Ti on the Hf site (TiHf) in HfO2 in Pca21, #29 (total spin moment of 2 μB in the +2 charge state and 1 μB in the +1 charge state) was studied in r²SCAN (remark: the same atoms are lower as another defect; one charge would lose its carrier to a band), where its ΔQ (+2/+1) equals 2.84 amu^½ Å and its maximum displacement of any atom between the q = +2 and q = +1 geometries equals 0.14 angstrom.
The vacancy–Si complex (VN–SiN) in beta-Si3N4 (N sites with 3 Si ligands, mean bond length 1.73 Å, and 3 Si ligands, mean bond length 1.74 Å, net spin moment 1 μB when the charge is +1 and 0 μB when it is 0, metastable geometry at charge 0) was studied in r²SCAN, where its ΔQ (+1/0) equals 1.53 amu^½ Å and its maximum displacement of any atom between the q = +1 and q = 0 geometries equals 0.20 angstrom.